Calculated properties

hydroxylated monoclinic ZrO2(-111) (bridging OH density 4.5 nm⁻²), band of the bend of OH bonded to two Zr (the higher in wavenumber of 2 such; 6 modes per cell), slab model with a cell area of 1.3 nm² by GGA-PBEsol (remark: not checked against measurements; rough, from few k-points) → sum of the two in-plane components of the infrared intensity per cell 790 km/mol
amorphous phase of In-Ga-Zn-O with 10:1:1 cation stoichiometry, O atom (neighbours In at 2.07 Å (which has 5 O), In at 2.12 Å (5 O), In at 2.16 Å (5 O); 2.6 Å from the defect) at an O vacancy (charge +2; the missing O was bonded to 3 In and 1 Zn; nearest metals Zn at 2.3 Å, In at 2.3 Å, In at 2.4 Å, In at 2.7 Å and Zn at 3.1 Å) by r2SCAN with a full core hole (remark: such values missed their lab check; a learned potential made the glass) → O K-edge XAS onset shift vs. the same atom in the defect-free structure 0.06 eV, defect-induced shift of the same atom's O K-edge absorption centroid 0.22 eV
cleavage of the Fe(CO)4–PH3 bond in gas-phase Fe(CO)4(PH3) by PBE0-D3(BJ)//ωB97X-D3(BJ) (remark: not checked against measurements; the double hybrid and the other functionals disagree; a ground state's spin is unsure) → 0 K bond dissociation energy 1.31 eV
gas-phase reaction HfCl4 → HfCl3 + Cl by ωB97M-V//PBE0-D3(BJ) (remark: not checked against measurements) → BDE_298 503.4 kJ mol⁻¹, G(products) − G(reactants) at 298 K and 1 bar 461 kJ mol⁻¹, G(products) − G(reactants) at 500 K and 1 bar 431 kJ mol⁻¹, G(products) − G(reactants) at 700 K and 1 bar 402 kJ mol⁻¹
OSiMe3/OH-terminated a-SiO2 (2.1 and 2.1 groups/nm², respectively), band of the antisymmetric Si-O stretch of O bonded to two Si (the 3rd highest in wavenumber of 3 such; one mode per cell), slab model with a cell area of 1.5 nm² by r2SCAN+rVV10 (remark: one small patch, and a learned potential made the glass) → mean bond length ⟨r⟩ of the stretching bonds 1.633 angstrom, k_∥ (Cartesian, interatomic, along the bond) 24.2 eV/Å², weight of the assigned motion in the band 75 %
TiN(111) covered by 2/3 ML O + 1/3 ML OH, both on the N sites that continue the bulk lattice, surface N atom (bonded to 6 Ti; 2.3 Å below the surface's top heavy atom; one of 12 alike) by PBEsol ΔSCF on r2SCAN+rVV10 geometries (remark: its lab check passed, but had no case like this; an idealized termination) → N 1s binding energy (referenced to the Fermi level, calibrated to one measured line) 397.56 eV, N 1s CLS relative to the substrate component 0.12 eV
reaction Mo(N(CH3)2)4* → Mo(CH3NCH2)(N(CH3)2)3* + H* on Mo(110) precovered with 4.6 NH per nm², periodic surface cell of 1.75 square nanometres by rev-vdW-DF2 (remark: this method missed its lab check on clean surfaces' barriers) → energy barrier for the surface reaction from the adsorbed initial state 0.37 eV, transition-state energy referenced to the vapour-phase reactant -2.55 eV, transition-state energy relative to that on the clean surface, both referenced to the gas phase 1.07 eV
Si44N62H26 supercell representing amorphous SiN:H with 20 at% H, reaction Si-N + HF → Si-F + H-N of one molecule with one Si-N bond, one typical site with d(Si–N) = 1.76 Å, CN(attacked Si) = 4 N, CN(leaving N) = 1 H + 2 Si, angles at N = 103° and 121° to this bond by PBE0-D3(BJ) on r2SCAN+rVV10 geometries (remark: barely checked against measurements; the glass is a bond-switching model; probably about 0.2 eV too low, to judge by coupled cluster on molecules; the attacked bond doesn't fully break) → barrier height ΔE‡ relative to the infinitely separated molecule and glass 0.76 eV, reaction barrier measured from the molecule's most stable state beside the bond 0.81 eV
H2 adsorbed on bare Ir(111), coverage 0.98 per nm², intact by r2SCAN+rVV10 (remark: this method missed its lab check; at best metastable, as a reacted form is lower in r2SCAN+rVV10) → adsorption energy E_ads (negative = exothermic) -0.06 eV
polar orthorhombic (Pca21) Hf0.5Zr0.5O2 with Y on 6.25% of the cation sites and Ta on 6.25% of the cation sites, stress-free, one quasi-random Hf14Zr14Y2Ta2O64 cell, single domain, axis 1 the long one and 3 along the polarization as counted from fluorite by LDA (remark: not checked against measurements) → piezoelectric charge constant d33 -3.2 pm/V, piezoelectric charge constant d31 -1.2 pm/V, piezoelectric charge constant d32 -2.2 pm/V, piezoelectric charge constant d15 -1.7 pm/V, piezoelectric charge constant d24 8.6 pm/V, d33,f of a substrate-clamped film along the c axis -4.34 pm/V
Nb at the Mo(110)/TiN(111) coincidence interface with Ti-terminated TiN, 1 solute per 0.98 nm², 14:13 surface unit cell match, twist angle 0.8°, TiN strain 0.2% and -2.7% by RPBE (remark: not checked against measurements; an idealized interface, with no sites tried inside the TiN) → E_seg,min (from a bulk Mo substitutional site, negative if bound) 0.07 eV
the reaction Mo(N(CH3)2)* + H* → Mo* + HN(CH3)2* on Mo/N-terminated β-Mo2N(001) by rev-vdW-DF2 (remark: this method puts whole depositions too far uphill) → ΔE of reaction with adsorbates at infinite separation 0.60 eV